Computed values

We ran mBEEF on tetragonal V$_{4}$GaGe (space group #123) and found that its ΔH$_{f}$ is -0.33 eV/atom.
When orthorhombic AgLiTe (space group #62) is calculated with PET-OMat-S (machine-learned potential), the cell volume per atom is 24.3 Å³ per atom.
When tetragonal LaCoNiAs$_{2}$ (space group #119) (-3% uniaxial strain along [001], other dimensions held) is calculated with MACE-MPA-0 (machine-learned potential), the lowest optical phonon frequency at Γ (imaginary shown as negative) is 19.54 cm-1.
We ran LAK on cubic ScNi$_{2}$In (space group #225) and found that its DOS near E$_{F}$ (about ±0.2 eV) is 0.631 states/eV per atom and its mean carrier speed at the Fermi energy is 4.867 10⁵ m/s.
When stannite CZGeS (space group #121) (on the lattice of Cu2ZnSnS4) is calculated with hybrid DFT (HSE06), the theoretical E$_{g}$^dir is 1.377 eV. Measurements on unstrained Cu2ZnGeS4 (stannite, I-42m) find a band gap of 2.25 eV (300 K, direct).
When CoNiSn4 (space group R-3m) is calculated with HSE12s, the theoretical band-gap energy is 0.00 eV.
We ran HISS on Ni4LiCu (space group P2/m) and found that its total magnetic moment per atom is 0.51 μB/atom.
We ran DFT (r2SCAN) on tetragonal Hf$_{2}$Pt$_{2}$TlSb (space group #122) and found that its cell volume per atom is 21.5 Å³ per atom.